Calculated properties

compound	system	functional	remark	ΔBE(Ta 4f7/2) vs. the substrate peak [eV]
structurally distorted (100)-oriented cubic TaN with a bare surface	surface Ta atom (bonded to 5 N, and to Si of the adsorbate; 0.6 Å below the adsorbate-free surface's top heavy atom) beside reacted SiH2Cl2 (split into ClH2Si (on Ta) and Cl (on Ta)), surface concentration Γ = 0.65 nm⁻²	PBEsol ΔSCF on r²SCAN+rVV10 geometries	its lab check passed, but had no case like this; the thin slab distorts; the surface is metastable, as it has a lower form; the slab is probably too thin, so it may be 0.4 eV off; other products may be lower	-0.47